DFT results

Si dangling bond (three Si back-bonds) near the interface of SiO2 on Si0.75Ge0.25(001) coherently strained to Si, 0.8 Å into the Si0.75Ge0.25 from interface 2, total charge 0, reaction: Si-H + HF → Si-F + H2 by r2SCAN (remark: one path at one site in one model; only H's modes are counted; not checked against measurements) → zero-point correction to the forward barrier (with hydrogen) -0.120 eV, zero-point correction to the forward barrier (with deuterium) -0.085 eV, zero-point correction to the reverse barrier (with hydrogen) -0.028 eV, zero-point correction to the reverse barrier (with deuterium) -0.020 eV, zero-point correction to the reaction energy (with hydrogen) -0.092 eV, zero-point correction to the reaction energy (with deuterium) -0.065 eV
Si(110)/SiO2 system, Si dangling bond (backed by three Si, a centre of the Pb family) near the interface, 0.9 Å into the Si from interface 1, total charge 0, reaction: Si• + H2 → Si-H + H by r2SCAN (remark: one path at one site in one model; the released atom ends up bonded, not free; only H's modes are counted; the same calculation in HSE06 missed its lab check) → zero-point correction to the forward barrier (with hydrogen) -0.120 eV, zero-point correction to the forward barrier (with deuterium) -0.085 eV, zero-point correction to the reverse barrier (with hydrogen) -0.162 eV, zero-point correction to the reverse barrier (with deuterium) -0.114 eV, zero-point correction to the reaction energy (with hydrogen) 0.042 eV, zero-point correction to the reaction energy (with deuterium) 0.030 eV
a Ga dangling bond (backed by two As and one O) near the interface of Al2O3 on cation-terminated In0.5Ga0.5As(001), 0.5 Å into the In0.5Ga0.5As from interface 2, the lower cation-terminated (001) face of In0.5Ga0.5As against Al2O3, total charge +1, reaction: Ga-H + H on an anion → bare Ga + H2 by r2SCAN (remark: one path at one site in one model; only H's modes are counted, with one too many at the saddle; not checked against measurements) → zero-point correction to the forward barrier (with hydrogen) -0.097 eV, zero-point correction to the forward barrier (with deuterium) -0.068 eV, zero-point correction to the reverse barrier (with hydrogen) 0.029 eV, zero-point correction to the reverse barrier (with deuterium) 0.020 eV, zero-point correction to the reaction energy (with hydrogen) -0.126 eV, zero-point correction to the reaction energy (with deuterium) -0.089 eV
missing O atom near the interface of amorphous HfO2 with amorphous Al2O3, 1.9 Å into the amorphous HfO2 from interface 1, total charge 0, reaction: the O vacancy + H2 → 2 H on its cations by r2SCAN (remark: one path at one site in one model; only H's modes are counted; not checked against measurements) → zero-point correction to the forward barrier (with hydrogen) -0.028 eV, zero-point correction to the forward barrier (with deuterium) -0.020 eV, zero-point correction to the reverse barrier (with hydrogen) -0.022 eV, zero-point correction to the reverse barrier (with deuterium) -0.016 eV, zero-point correction to the reaction energy (with hydrogen) -0.006 eV, zero-point correction to the reaction energy (with deuterium) -0.004 eV
C dangling bond on a top-layer C_Si antisite back-bonded to three C atoms near the polar-face SiO2/4H-SiC interface (model 4), 0.9 Å into the 4H-SiC from interface 1, the Si face, (0001), of 4H-SiC against SiO2, total charge 0, reaction: C-H + HF → C-F + H2 by r2SCAN (remark: one path at one site in one model; an end point may not be fully relaxed; more than one step, with one saddle converged; a lower spin state wasn't relaxed; only H's modes are counted; not checked against measurements) → zero-point correction to the forward barrier (with hydrogen) -0.311 eV, zero-point correction to the forward barrier (with deuterium) -0.220 eV, zero-point correction to the reverse barrier (with hydrogen) -0.064 eV, zero-point correction to the reverse barrier (with deuterium) -0.045 eV, zero-point correction to the reaction energy (with hydrogen) -0.247 eV, zero-point correction to the reaction energy (with deuterium) -0.175 eV
host-network oxygen near the interface of a-InGaZnO4 covered by a-Al2O3, 0.4 Å into the amorphous Al2O3 from interface 2, total charge +1, reaction: O-H → H on another O, sought towards the channel's middle by r2SCAN (remark: one path at one site in one model; the start is hardly a minimum; only H's modes are counted, with one too many at the saddle; not checked against measurements) → zero-point correction to the forward barrier (with hydrogen) -0.079 eV, zero-point correction to the forward barrier (with deuterium) -0.056 eV, zero-point correction to the reverse barrier (with hydrogen) -0.113 eV, zero-point correction to the reverse barrier (with deuterium) -0.080 eV, zero-point correction to the reaction energy (with hydrogen) 0.034 eV, zero-point correction to the reaction energy (with deuterium) 0.024 eV
V_N near the interfaces of Si3N4 on polar-terminated Al0.25Ga0.75N, 1.4 Å into the Al0.25Ga0.75N from interface 1, the metal face, (0001), of Al0.25Ga0.75N against Si3N4, total charge +2, reaction: H in the N vacancy → the vacancy + H on a nearby anion by r2SCAN (remark: one path at one site in one model; the products have a lower arrangement; only H's modes are counted; not checked against measurements) → zero-point correction to the forward barrier (with hydrogen) -0.006 eV, zero-point correction to the forward barrier (with deuterium) -0.004 eV, zero-point correction to the reverse barrier (with hydrogen) -0.156 eV, zero-point correction to the reverse barrier (with deuterium) -0.110 eV, zero-point correction to the reaction energy (with hydrogen) 0.150 eV, zero-point correction to the reaction energy (with deuterium) 0.106 eV